First-principles data

hexagonal Ni3Ti3Si2Ge in P-6, hexagonal, in the Ti3Pd3Si2Ge lattice by DFT-LDA → density of states within about 0.2 eV of the Fermi level 0.715 states/eV per atom
RuCoAg2Al6 in P3m1, -2.4% biaxial strain in the (10-10) plane by HSE06 hybrid DFT → volume 15.3 Å³ per atom